First-principles data

A Ga atom (bonded to 4 O; 3.72 Å from the defect) at interstitial H (charge -1; as H on metal; nearest metals Zn at 1.8 Å, In at 1.9 Å, Ga at 2.6 Å, Zn at 2.7 Å and Ga at 3.4 Å) in a-InGaZnO4 at a low density of 5.53 g/cm³ was studied in r2SCAN (remark: such values missed their lab check; a learned potential made the glass; usually not the lowest form at this charge), where its C_Q(⁷¹Ga) equals 14.8 MHz and its η (EFG) equals 0.42.